First-principles data

Sc2AsS [R-3m], (11-20) facet, 7.5 Å thick film by HSE06 → work function φ 3.44 eV
ScTi2N2 [Immm], (010) surface, 6.2 Å film by LDA → work function φ 3.48 eV
La-Ag-Ga compound La8AgGa2 [C2/m], (100) facet, 18.1 Å thick film by mBEEF → work function φ 2.90 eV
Ru2CoAg [P3m1], (11-20) surface, 6.7 Å film by PBEsol → work function φ 4.52 eV
IrGe [Pnma], (110) surface, 9.0 Å film by r2SCAN → work function φ 4.72 eV
rhodium germanide RhGe4 [P3_121], (10-10) facet, 14.3 Å thick film by r2SCAN → work function φ 4.52 eV
Rh-Pd compound Rh2Pd3 [R-3m], (0001) facet, 11.1 Å thick film by r2SCAN → work function φ 5.28 eV
Au-Sn-Bi compound AuSn2Bi [R-3m], (11-20) facet, 6.4 Å thick film by PBEsol → work function φ 4.22 eV
ruthenium boride RuB, (10-10) slab, approximately 12 Å thick, with C on the outermost B sites by r2SCAN → work function φ 5.00 eV
Ca-In-Ga compound CaIn2Ga2 [I4/mmm], (100) facet, 4.6 Å thick film by HISS → work function φ 4.18 eV
Sc2Ag2Al [Cmmm], (110) surface, 12.6 Å film by vdW-DF3-opt1 → work function φ 3.49 eV
tungsten arsenide WAs2 [Cmc2_1], (010) facet, 11.7 Å thick film by LDA → work function φ 4.97 eV
V-Ni compound VNi, (110) slab, parent-cubic {100} orientation, thickness of about 9 Å, with replacement of the outermost nickel by cobalt by r2SCAN → work function φ 4.46 eV
ordered Ta0.5Nb0.5NiAl2 [Cm], (010) facet, 5.6 Å thick film by r²SCAN+rVV10 → work function φ 4.42 eV
Ba-Pd-Sn compound BaPdSn3, (100) slab, approximately 10 Å thick, with Pt on the outermost Pd sites by HISS+SOC → work function φ 3.96 eV
TiSnS3Se [Imm2], (110) facet, 5.0 Å thick film by r²SCAN+SOC → work function φ 5.11 eV
SrZnGa2 [Cmcm], (001) surface, 6.7 Å film by r2SCAN → work function φ 2.50 eV
titanium germanide Ti5Ge [Cmmm], (010) facet, 19.1 Å thick film by PBEsol → work function φ 4.60 eV
niobium nickel germanide NbNiGe [Pnma], (010) facet, 3.7 Å thick film by r2SCAN → work function φ 4.44 eV
Mg2YAu2 [I4/mmm], (100) surface, 4.0 Å film by r²SCAN+SOC → work function φ 3.71 eV
W-Rh compound WRh [Pmma], (100) facet, 8.8 Å thick film by rev-vdW-DF2 → work function φ 5.15 eV
cobalt molybdenum phosphide CoMoP2 [P6_3/mmc], (10-10) facet, 14.2 Å thick film by N12 → work function φ 4.73 eV
barium yttrium bismuth sulfide Ba2Y2Bi2S [I4/mmm], (100) facet, 10.3 Å thick film by r2SCAN → work function φ 2.59 eV
hafnium zirconium vanadium nitride HfZr3VN5 [I4mm], (110) facet, 4.5 Å thick film by r2SCAN (remark: not the ground state) → work function φ 2.66 eV